DFT results

Ta6InSn (space group Pm-3) / vdW-DF3-opt2 (remark: doubtful: the cell and its end members may not have kept one structure) / formation energy referenced to the Pm-3n phases of Ta3Sn and Ta3In 4.827 meV atom⁻¹